Calculated properties

| compound | symmetry | system | functional | remark | result |
|---|---|---|---|---|---|
| GaP | F-43m, no. 216 | As_P at the (111) CTB, rotational twin, charge state 0 | HSE06 on r2SCAN geometries (VASP) | not checked against measurements | E_seg at the site nearest the fault plane, negative for binding -0.008 eV |
| the reaction cyclo[CH(SiH3)CHCHCHCH]* → cyclo[CH(SiH2)CHCHCHCH]* + H* on Si/Ti-terminated C54-TiSi2(131) (axes a < b < c) | - | - | harmonic transition-state theory on RPBE//rev-vdW-DF2 | an adsorbate has partly split | log10 of the reverse rate constant in s⁻¹ at 300 °C, per site at unit coverages 12.0 |
| a-InGaZnO (In:Ga:Zn = 3:1:2) | - | O atom (bonded to 1 In and 2 Ga at 1.86 to 2.11 Å), undefected host, quenched structure no. 1 | r2SCAN with semicore states | such values missed their lab check; a learned potential made the glass | C_Q(¹⁷O) 5.40 MHz |
| gas-phase reaction Hf(CH3O)(MeCp)2(CH3) → Hf(cyclo[C(CH2)CHCHCHCH])(MeCp)(CH3) + CH3OH | - | - | r2SCAN-D4//PBE0-D3(BJ) | the same calculation in ωB97M-V missed its lab check on main-group barriers; the saddle lies below the separated products | transition-state enthalpy relative to reactants at 298 K, one step 187.5 kJ/mol |
| SiO2(0001) (α-quartz, 9.7 geminal silanols/nm²) | - | C atom (in C12H31N4W; bonded to 3 H and N; C-N 1.47 Å; one of 2 alike) of reacted W(NtBu)2(NMe2)2 (turned into C12H31N4W (with H from the slab, on O)), surface concentration Γ = 0.70 nm⁻² | r2SCAN ΔSCF on r2SCAN+rVV10 geometries | its lab check passed, but had no case like this; other products may be lower | C 1s core-level binding energy (CLBE, from the surface's pre-adsorption vacuum level, aligned to one measured peak) 291.16 eV |
| diamond cubic Si | Fd-3m, no. 227 | N–Zn complex (N_{Si}–Zn_{Si}), charge 0, spin 1/2, about Cs symmetry, nucleus: Si with 3 Si at 2.33 to 2.36 Å and 1 Zn at 2.39 Å, 3.87 Å from the atom with the most spin | HSE06 | rough, as it's sensitive to the k-mesh; the isotropic part lacks core polarization | ²⁹Si HFC Axx (principal value of smallest magnitude) 10.5 MHz; ²⁹Si A-tensor principal component of second-largest magnitude 13.5 MHz; largest-magnitude principal component of A(²⁹Si) 14.5 MHz |
| CBrI2 + H⁻ channel of DEA to gaseous CHBrI2 | - | - | CCSD(T)//ωB97X-D3(BJ) | not checked against measurements | 0 K thermochemical threshold energy 3.17 eV |
| substitutional S on the Cu sublattice at the Σ5 (310)/[001] STGB in θ-CuAl2 | - | 0.91 nm² per solute atom | RPBE | not checked against measurements; the solute relaxes over 1 Å off that site | segregation energy at the most stable site, relative to a substitutional site in bulk CuAl2 (negative = favorable segregation) -0.66 eV |
| amorphous InGaZnO4 surface model (OH coverage = 6.9 nm⁻²) | - | band of the bend of OH bonded to two Zn (the 2nd highest in wavenumber of 3 such; one mode per cell), in-plane cell area of 1.2 nm² | PBEsol | not checked against measurements; one small patch, and a learned potential made the glass | surface-normal component of the infrared intensity per cell 19 km/mol |
| O_i defect in amorphous In-Zn oxide, cation ratio In:Zn = 1:2 | - | site whose q = 0 relaxed structure is a peroxide, In–O distances 2.23 and 2.32 Å to one O and 2.19, 2.29 and 2.41 Å to its partner | HSE06 | a learned potential made the glass; not checked against measurements, and a related check on crystals missed; one site in one model | (0/2-) transition level above the valence band 1.52 eV |
| amorphous Al2O3 film surface with an areal OH density of 7.2/nm² | - | MoCl5 adsorbed on a full inhibitor layer of butylphosphonic acid (bound by BuPO3H2 + OH* → PC4H10O3* + H2O; 5.4 per nm²), 1.11 nm² periodic slab, gas held at 10 Pa | transition-state theory on rev-vdW-DF2//r2SCAN+rVV10 | not checked against measurements; one patch of a glass that a learned potential made; the reference layer relaxed to a lower form; the slab has a lower form; with estimated vibrations | log10 of the equilibrium fractional coverage by the intact molecule at 400 °C, ignoring reactions -10.1 |
| fragmentation of adsorbed SiHOH into OH and SiH adspecies on Si-terminated Mo5Si3(110) | - | - | optB88-vdW//rev-vdW-DF2 | not checked against measurements | surface reaction energy ΔE, each adsorbate in its own cell 0.09 eV |
| silicon dangling bond back-bonded to three nitrogen atoms near the interface of Si3N4 on polar GaN faces | - | 1.0 Å into the amorphous Si3N4 from interface 2, the N face, (000-1), of GaN against Si3N4, total charge 0, reaction: Si-H + H2O → Si-OH + H2 | HISS | one path at one site in one model; not checked against measurements | activation energy of the forward reaction 2.04 eV; reverse activation energy 1.68 eV; reaction energy ΔEr (EFS − EIS) 0.36 eV |
| aqueous reaction in which ethaneperoxoic acid oxidizes GeF3-H at its Ge–H bond | - | 3 additional explicit water molecules, 1 M etchant, stepwise oxidation | ωB97M-V/C-PCM//B3LYP-D4 | this method missed its lab check; probably too high, as this functional overestimates saddles with a long O-O bond; ωB97M-V's barriers for Ge and SiGe are far above those from measured etch rates | overall free-energy barrier ΔG‡ (25 °C, largest climb from the reactants or any earlier minimum) 110.4 kJ/mol; log10 of the per-bond transition state theory rate in s⁻¹ at 25 °C in 1 M etchant -6.5 |
| transition state for the gas-phase ligand-exchange reaction WO2Cl2 + Si2H6 → WH(O)2Cl + SiH3SiH2Cl | - | along the singlet reaction coordinate | ωB97X-D3(BJ) | - | distance between the Si and Cl atoms of the bond being made 2.40 Å; BO_Mayer(Si–Cl) of the forming bond 0.58 |
| HCO3(1−) (solvent: water) | - | singlet, protonated at O; ligand, in any protonation state: carbonate | ωB97M-V/SMD//B3LYP-D4 with 12 explicit outer waters | - | mean net charge of the outer water shell from IAO population analysis -0.25 e |
| Ta_Ru at the Σ5 (310)[001] STGB of CsCl-type RuAl | - | 0.84 nm² per solute atom | r²SCAN | not checked against measurements | solute-induced change in the work of separation per solute atom in the Rice-Wang model, lowest-energy site on either fracture surface (negative = embrittling) -0.39 eV; work of separation with solute minus that without, per area (solute at the most stable site of either fracture surface) -0.07 J/m²; segregation energy at the free surface for the solute in its preferred site on either fracture surface, zero at a substitutional site in bulk RuAl (negative = segregates) -1.72 eV |
| a-InGaZnO (In:Ga:Zn = 1:4:1) | - | H atom (of a hydroxyl; nearest O at 0.989 and 1.72 Å; its O has Ga at 1.86 Å (which has 4 O), Ga at 1.96 Å (5 O)) at interstitial H (charge -1; as a hydroxyl; nearest metals Ga at 2.4 Å, Ga at 2.4 Å, Ga at 2.4 Å, Ga at 2.5 Å and Ga at 2.8 Å) | r²SCAN | such values missed their lab check, which had only other elements; a learned potential made the glass; it may ionize in a larger cell; metals trap two of the electrons, and in HSE06 such forms are almost never as stable as charge +1 | ²H quadrupolar coupling constant (C_Q) 0.213 MHz; asymmetry parameter η of the electric field gradient tensor 0.10 |
| wurtzite-type AlN(0001) layer contacted on both sides by grounded CoSi2(110) electrodes | - | 8 cation planes thick, fluorite-type CoSi2 strained to fit the film, abrupt single-domain model, at the interface that the polarization points away from | r2SCAN+rVV10 | not checked against measurements | vertical distance between the outermost film cations and the electrode's surface plane 2.39 Å; first-layer buckling of the electrode 0.13 Å; Bader charge summed over the near half of the electrode, per interface area 6.00 e/nm²; avg. Bader charge, outermost film N -2.30 e; signed distance from the film's outermost cation plane to its outermost nitrogen atom (outward positive) 0.73 Å |
| gaseous MnH(CO)2 | - | name: dicarbonylhydridomanganese | binary-encounter-Bethe (BEB) theory on Hartree-Fock orbitals with an ωB97M-V threshold | not checked against measurements; Hartree-Fock's electronic state may differ from DFT's; a ground state's spin is unsure | 8 eV total electron ionisation (EI) cross-section 0.0993 Å²; 10 eV total electron ionisation (EI) cross-section 0.362 Å²; 12 eV total electron ionisation (EI) cross-section 0.831 Å²; 15 eV total electron ionisation (EI) cross-section 1.55 Å²; 20 eV total electron ionisation (EI) cross-section 2.85 Å²; 30 eV total electron ionisation (EI) cross-section 5.43 Å² |
| gaseous FeI(CO)3 | - | name: tricarbonyliodoiron | binary-encounter-Bethe (BEB) theory on Hartree-Fock orbitals with an ωB97M-V threshold | not checked against measurements; Hartree-Fock's electronic state may differ from DFT's; a ground state's spin is unsure | 10 eV total electron ionisation (EI) cross-section 0.440 Å²; 12 eV total electron ionisation (EI) cross-section 1.56 Å²; 15 eV total electron ionisation (EI) cross-section 3.23 Å²; 20 eV total electron ionisation (EI) cross-section 5.68 Å²; 30 eV total electron ionisation (EI) cross-section 10.1 Å²; 50 eV total electron ionisation (EI) cross-section 14.0 Å² |
| CHCHCHCCH_ad → CHCHCCH_ad + CH_ad on NiSi(010) (Ni/Si-term., b < a < c) | - | - | RPBE//rev-vdW-DF2 | not checked against measurements | surface reaction energy ΔE, each adsorbate in its own cell -0.22 eV |
| tetragonal (P42/nmc) Hf0.5Zr0.5O2 with Ga on 6.25% of the cation sites and compensating vacancies on 1.56% of the O sites | - | clamped to the polar phase's (111) plane at -1% biaxial strain, in its own lowest orientation, one quasi-random Hf15Zr15Ga2O63 cell | PBEsol | not checked against measurements; the tetragonal cell is distorted, and is tetragonal only on average | shortest pseudocubic lattice parameter 5.055 Å; intermediate pseudocubic lattice constant 5.071 Å; largest pseudocubic lattice parameter 5.161 Å |
| an adlayer of NH2 on Al/Ni-terminated NiAl(110) | - | 0.94 nm² cell | rev-vdW-DF2 | the surface itself rearranges | WF at 10.7 per nm² 2.60 eV; q_Bader per adsorbate (average, 10.7 nm⁻²) -0.72 e; WF at 12.8 per nm² 3.11 eV; q_Bader per adsorbate (average, 12.8 nm⁻²) -0.74 e |
| Ru(0001), with a quarter layer of O in hcp hollows (2×2) | - | Cl atom (in Cl3Ti; bonded to Ti) of the adsorbed product of the step TiCl4 → TiCl3* + Cl*, coverage 0.99 per nm² | PBEsol ΔSCF on r2SCAN+rVV10 geometries | its lab check passed, but had no case like this; the product may have lower forms | Fermi-referenced Cl 2p3/2 XPS binding energy calibrated to a single measured peak 198.13 eV |
| P monomer on Cu(100) | - | - | transition-state theory on PBEsol with r2SCAN+rVV10's prefactor | the same calculation in r2SCAN+rVV10 missed its lab check on barriers | hop frequency per pathway in the easiest direction at 25 °C 8.2e-08 s⁻¹; hop frequency per pathway in the easiest direction at 100 °C 0.00082 s⁻¹; hop frequency per pathway in the easiest direction at 250 °C 30 s⁻¹; hop frequency per pathway in the easiest direction at 400 °C 9900 s⁻¹ |
| the reaction MoHO2F* → MoO2F* + H* on Mo(110) | - | - | optB88-vdW//rev-vdW-DF2 | this method puts whole depositions too far uphill | surface reaction energy ΔE, each adsorbate in its own cell -0.22 eV |
| pristine Rh(111) | - | N atom (in N2; bonded to N) of reacted N2O (split into N2 (on Rh) and O (on Rh)), surface concentration Γ = 1.01 nm⁻² | PBEsol ΔSCF on r2SCAN+rVV10 geometries | other products may be lower | Fermi-referenced N 1s XPS binding energy calibrated to a single measured peak 398.93 eV |
| CHC adsorbed on Si-terminated IrSi(011) (axes b < a < c) | - | - | rev-vdW-DF2 | this method missed its lab check | formation energy w.r.t. CH4(g) + H2(g) 3.19 eV |
| a-InGaZnO (In:Ga:Zn = 4:1:1) | - | O atom (bonded to 3 In; to 3 In and 1 Zn without the defect; 2.56 Å from the defect) at an O vacancy (charge +2; the missing O was bonded to 3 In and 1 Zn; nearest metals In at 2.3 Å, In at 2.4 Å, In at 2.4 Å, Zn at 2.7 Å and Ga at 3.6 Å) | r²SCAN | such values missed their lab check; a learned potential made the glass; includes a lasting rearrangement of the glass | C_Q(¹⁷O) 5.40 MHz; asymmetry parameter η of the electric field gradient tensor 0.24 |
| the first transition state in the aqueous cleavage of the Ge-Ge bond of GeH2(GeH3)-GeH3 (a cluster model of germanium) by water (helped by H3PO4) | - | 3 further explicit waters, etchant at 1 mol/L, direct path with no adduct; at this point: Ge-O forms and Ge-Ge breaks | B3LYP-D4/C-PCM | - | Ge–Ge distance to the leaving group 3.507 Å; magnitude of the imaginary vibrational frequency 136 cm⁻¹; internuclear distance of the nascent Ge–O bond 1.965 Å; ∠(forming bond, bond to LG) 167 ° |
| surface reaction H2O(ads) + O(ads) → 2 OH(ads) on Si-terminated Mo3Si(110) | - | - | rev-vdW-DF2 | this method missed its lab check; a lower minimum lies just before the saddle; the top lies below the separated reactants or products | ETS − EIS, with the reactants adsorbed separately as the initial state -0.20 eV |